First-principles data

PET-MAD (a learned potential) predicts that the Cu Σ9(221) GB with two C interstitials (sites 1 and 2) and one substitutional C atom (large-volume site) has a segregation energy per defect of -1.14 eV, a grain boundary excess energy of -1.99 J m-2 and an excess free volume of 1.04 Å.
PET-MAD (a learned potential) predicts that O/Mg(1 ML)/Re/Al(111) has an O adsorption energy at 1/4 ML coverage of -5.13 eV, an adsorption energy of oxygen on increasing the coverage from 1/4 to 1/2 ML of -4.85 eV, an adsorption energy of oxygen on increasing the coverage from 1/2 to 1 ML of -2.61 eV and a perpendicular O–substrate stretch at θ = 1/4 ML of 423 cm⁻¹.
r²SCAN (VASP, relaxed) predicts that the antimony impurity occupying germanium site 6 in plane 4, surrounded by 2 Ge and 2 Si, at an amorphous Ti0.50(Si,Ge)0.50 contact on Si0.5Ge0.5 (wide sample 6) has a bulk-to-site segregation energy of -0.687 eV, a change in electron barrier height (ΔΦB,n) of -0.441 eV and a volume expansion caused by the dopant of 7.79 Å^3.
PET-MAD (a learned potential) gives B hopping along O-Si⁴⁺-NH(for O) at a thick rough Si(001)/SiO2 interface, model C (around 24: Si-O-Si 136° and 125°) at -2.0% strain with charge +1 a total-energy change for the migration step of -0.601 eV and a migration energy barrier of 2.03 eV.
r²SCAN (CP2K, on a learned potential's structure) predicts that a (10-11) grain boundary in ruthenium with carbon occupying interstitial position 1 has a specific resistance γR of 0.6277 fΩ m².
r²SCAN predicts that a (10-13) grain boundary in Ru with S in hole 1 and S for its roomy atom has a segregation energy per defect of -1.56 eV, a grain boundary excess energy of -1.44 J m-2, an excess free volume of 1.31 Å and a specific resistance γR of 0.7071 fΩ m².
r²SCAN (VASP, relaxed) gives B_Si at the a-Zr0.50Si0.50/Si contact (plane 3, site 1, 4 Si neighbours, sample 1) a bulk-to-site segregation energy of -0.344 eV, a change in electron barrier height (ΔΦB,n) of 0.469 eV and a volume expansion caused by the dopant of -12.2 Å^3.
PET-MAD (a learned potential, unrelaxed) gives As_Si at the a-Zr0.50Si0.50/Si contact (plane 3, site 1, 4 Si neighbours, sample 2) a bulk-to-site segregation energy of -0.13 eV.
r²SCAN (VASP, relaxed, spin orbit: False) gives Sn_Si at the a-Hf0.50Si0.50/Si contact (plane 3, site 1, 4 Si neighbours, sample 3) a bulk-to-site segregation energy of -0.027 eV, a change in electron barrier height (ΔΦB,n) of 0.0317 eV and a volume expansion caused by the dopant of 10.2 Å^3.
PET-MAD (a learned potential) gives a Σ7(111) twist GB in copper containing substitutional silicon at the compressed site a segregation energy per defect of -0.0670 eV, a grain boundary excess energy of 0.342 J m-2 and an excess free volume of 0.410 Å.
CCSD(T) (PySCF, jul-cc-pV(D+d)Z) gives the combined attack of HF and CH3OH on F3Si–OSiF3 an activation energy of -0.489 eV and a reaction energy of -0.211 eV.
BEEF-vdW (VASP) gives a +2%-strained nickel (111) surface with adsorbed O atoms an O adsorption energy at 1/4 ML coverage of -2.25 eV, an adsorption energy of oxygen on increasing the coverage from 1/4 to 1/2 ML of -1.34 eV, a ΔΦ at 1/4 ML of 0.78 eV and a perpendicular O–substrate stretch at θ = 1/4 ML of 463 cm⁻¹.
r²SCAN (VASP, four layers) predicts that oxygen on a monolayer of Ru on Ir(111) (remark: may be unconverged) has a ΔΦ at 1/4 ML of 0.12 eV.
r²SCAN (our DFT code, unrelaxed) predicts that the Ge-site P impurity in the amorphous overlayer of Ti0.50(Si,Ge)0.50/Si0.5Ge0.5 contact sample #4 (site #6, neighbors Ti ×7, Ge ×1, Si ×1) has a bulk-to-site segregation energy of -1.17 eV and a change in electron barrier height (ΔΦB,n) of -0.00569 eV.
OrbMol (a learned potential, on PBE0 structures) predicts that the insertion reaction of SiFCl with the H3C–GeH3 σ bond has an insertion TS energy relative to isolated reactants of 123.66 kJ/mol, an energy change of the reaction of -160.90 kJ/mol and a ΔEST of the inserting species of 282.35 kJ/mol.
LDA (VASP, on a learned potential's structure) predicts that a 2-fold supercell of the Σ5(210) copper grain boundary with one atom removed from the most open site has a segregation energy per defect of 0.182 eV and a grain boundary excess energy of 1.99 J m-2.